rhombohedral CaPdGaSn in #160 was studied in DFT (r2SCAN), where its colour CIELAB (L*) equals 76, its colour CIELAB (a*) equals 3, its colour CIELAB (b*) equals 11 and its colour CIELAB (C*) equals 11. orthorhombic Y3Ag in #71 was studied in DFT (r2SCAN), where its colour CIELAB (L*) equals 75, its colour CIELAB (a*) equals 0.00, its colour CIELAB (b*) equals -3 and its colour CIELAB (C*) equals 3. orthorhombic GeTaS3 in #62 was studied in r2SCAN+rVV10, where its colour CIELAB (L*) equals 59, its colour CIELAB (a*) equals 0.00, its colour CIELAB (b*) equals 8 and its colour CIELAB (C*) equals 8. Within DFT (r2SCAN), tetragonal MnCuZn2 in #123 is found to have a colour CIELAB (L*) of 81, a colour CIELAB (a*) of 3, a colour CIELAB (b*) of 2 and a colour CIELAB (C*) of 4. tetragonal Cr2Ni9Ge in #123 was studied in DFT (r2SCAN), where its colour CIELAB (L*) equals 85, its colour CIELAB (a*) equals -1, its colour CIELAB (b*) equals 4 and its colour CIELAB (C*) equals 4. tetragonal Hf5Ni2Ir in #140 was studied in DFT (r2SCAN), where its colour CIELAB (L*) equals 78, its colour CIELAB (a*) equals 1, its colour CIELAB (b*) equals 4 and its colour CIELAB (C*) equals 4. Within DFT (r2SCAN), monoclinic Zr2Bi in #12 is found to have a colour CIELAB (L*) of 77, a colour CIELAB (a*) of 1, a colour CIELAB (b*) of -1 and a colour CIELAB (C*) of 1. trigonal Rh3Cu2Sb in #164 was studied in DFT (r2SCAN), where its colour CIELAB (L*) equals 78, its colour CIELAB (a*) equals 0.00, its colour CIELAB (b*) equals 3 and its colour CIELAB (C*) equals 3. orthorhombic BaYPd2In4 in #38 was studied in DFT (r2SCAN), where its colour CIELAB (L*) equals 79, its colour CIELAB (a*) equals 0.00, its colour CIELAB (b*) equals -1 and its colour CIELAB (C*) equals 1. Within DFT (r2SCAN), tetragonal NiCu3Al4 in #123 is found to have a colour CIELAB (L*) of 86, a colour CIELAB (a*) of -2, a colour CIELAB (b*) of 1 and a colour CIELAB (C*) of 2. rhombohedral CaPdAu2 in #166 was studied in DFT (r2SCAN), where its colour CIELAB (L*) equals 80, its colour CIELAB (a*) equals 1, its colour CIELAB (b*) equals 2 and its colour CIELAB (C*) equals 3. Ag2AuSnS4 in I-42m was studied in DFT (r2SCAN), where its colour CIELAB (L*) equals 54, its colour CIELAB (a*) equals 1, its colour CIELAB (b*) equals 8 and its colour CIELAB (C*) equals 8. Within DFT (r2SCAN), monoclinic Sc3Zn4Sn2 in #12 is found to have a colour CIELAB (L*) of 75, a colour CIELAB (a*) of 3, a colour CIELAB (b*) of 2 and a colour CIELAB (C*) of 3. tetragonal La2Pd4Pt2P in #139 was studied in DFT (r2SCAN), where its colour CIELAB (L*) equals 71, its colour CIELAB (a*) equals 4, its colour CIELAB (b*) equals -3 and its colour CIELAB (C*) equals 5. orthorhombic La2CuN in #63 was studied in DFT (r2SCAN), where its colour CIELAB (L*) equals 70, its colour CIELAB (a*) equals 8, its colour CIELAB (b*) equals 8 and its colour CIELAB (C*) equals 11. trigonal ScAgAu2Zn2 in #164 was studied in DFT (r2SCAN), where its colour CIELAB (L*) equals 82, its colour CIELAB (a*) equals 0.00, its colour CIELAB (b*) equals 8 and its colour CIELAB (C*) equals 8. Within DFT (r2SCAN), tetragonal LaSc2Pt2 in #139 is found to have a colour CIELAB (L*) of 77, a colour CIELAB (a*) of -5, a colour CIELAB (b*) of 16 and a colour CIELAB (C*) of 17. Within DFT (r2SCAN), hexagonal Ru5Si3 in #193 is found to have a colour CIELAB (L*) of 77, a colour CIELAB (a*) of 2, a colour CIELAB (b*) of 0.00 and a colour CIELAB (C*) of 2. tetragonal SrNi4B4 in #86 was studied in DFT (r2SCAN), where its colour CIELAB (L*) equals 76, its colour CIELAB (a*) equals 1, its colour CIELAB (b*) equals 4 and its colour CIELAB (C*) equals 4. YScGa3 in Cmcm was studied in DFT (r2SCAN), where its colour CIELAB (L*) equals 74, its colour CIELAB (a*) equals 3, its colour CIELAB (b*) equals 8 and its colour CIELAB (C*) equals 8. Within DFT (r2SCAN), tetragonal Ca2MgIn2 in #127 is found to have a colour CIELAB (L*) of 81, a colour CIELAB (a*) of 0.00, a colour CIELAB (b*) of 11 and a colour CIELAB (C*) of 11. orthorhombic Sr2Au3As in #69 was studied in DFT (r2SCAN), where its colour CIELAB (L*) equals 75, its colour CIELAB (a*) equals 1, its colour CIELAB (b*) equals 6 and its colour CIELAB (C*) equals 6. Within DFT (r2SCAN), hexagonal MgRu6As4 in #187 is found to have a colour CIELAB (L*) of 76, a colour CIELAB (a*) of 3, a colour CIELAB (b*) of 7 and a colour CIELAB (C*) of 7. Within DFT (r2SCAN), Y5Ag in P4/mmm is found to have a colour CIELAB (L*) of 76, a colour CIELAB (a*) of -1, a colour CIELAB (b*) of 1 and a colour CIELAB (C*) of 2. Within DFT (r2SCAN), orthorhombic Mo3Rh2Ir3 in #71 is found to have a colour CIELAB (L*) of 87, a colour CIELAB (a*) of -1, a colour CIELAB (b*) of 2 and a colour CIELAB (C*) of 2. tetragonal ScRhIn2 in #139 was studied in DFT (r2SCAN), where its colour CIELAB (L*) equals 83, its colour CIELAB (a*) equals 2, its colour CIELAB (b*) equals 4 and its colour CIELAB (C*) equals 5. Within DFT (r2SCAN), tetragonal VNi9Sn2 in #123 is found to have a colour CIELAB (L*) of 85, a colour CIELAB (a*) of -1, a colour CIELAB (b*) of 5 and a colour CIELAB (C*) of 5. Within DFT (r2SCAN), monoclinic Y2HfNbN4 in #10 is found to have a colour CIELAB (L*) of 80, a colour CIELAB (a*) of -2, a colour CIELAB (b*) of 38 and a colour CIELAB (C*) of 38. Y2Zn7Al in P-4m2 was studied in DFT (r2SCAN), where its colour CIELAB (L*) equals 75, its colour CIELAB (a*) equals 0.00, its colour CIELAB (b*) equals 3 and its colour CIELAB (C*) equals 3. Within DFT (r2SCAN), orthorhombic BaAu2Al in #62 is found to have a colour CIELAB (L*) of 80, a colour CIELAB (a*) of -3, a colour CIELAB (b*) of 7 and a colour CIELAB (C*) of 7. ZrPdAs in P-62m was studied in DFT (r2SCAN), where its colour CIELAB (L*) equals 74, its colour CIELAB (a*) equals -1, its colour CIELAB (b*) equals 1 and its colour CIELAB (C*) equals 2. rhombohedral Sc4Hf3ZrN8 in #166 was studied in DFT (r2SCAN), where its colour CIELAB (L*) equals 87, its colour CIELAB (a*) equals -1, its colour CIELAB (b*) equals 95 and its colour CIELAB (C*) equals 95.